monoclinic SnSSe (Cm)
functional: rVV10
volume per atom: 25.3 Å^3/atom

CdHgZn2S4 (P3m1), +1% biaxial strain in the (0001) plane
functional: Stillinger-Weber (force field)
volume per atom: 22.5 Å^3/atom

monoclinic Fe3Rh3AsP2 (Pm)
functional: MACE-MPA-0 (machine-learned potential)
volume per atom: 13.1 Å^3/atom

monoclinic InSe, uniaxial strain ε = +0.75% along [010]
functional: PET-OMAD-S+D3(BJ) (machine-learned potential)
volume per atom: 23.8 Å^3/atom